Simulation summary

formula; symmetry; theory; C11 [GPa]; C12 [GPa]; C13 [GPa]; C33 [GPa]; C44 [GPa]; C66 [GPa]
tetragonal GeO2; I-4m2, tetragonal; DFT-r2SCAN; 52.1; 29.1; 11.9; 43.3; 23.4; 16.8